When InGaAsN (Pmc21) is calculated with AM05 (remark: doubtful: it includes the strain energy of another functional's geometry), the energy of mixing from InGaN2 and InGaAs2 in the Pmc21 structure is 97.83 meV/atom.
We ran revPBE on As<sub>3</sub>Ga<sub>2</sub>In<sub>2</sub>N (Pm, No. 6) (remark: doubtful: it includes the strain energy of another functional's geometry) and found that its energy of mixing from InGaN2 and InGaAs2 in the Pmc21 structure is 114.5 meV/atom.